Simulation summary

Formula	Symmetry	Method	Result
NbInSn	P6222	r²SCAN	net magnetic moment 0.00 μB/atom
SrAl2Ge2	No. 139	r²SCAN	volume 22.4 Å³/atom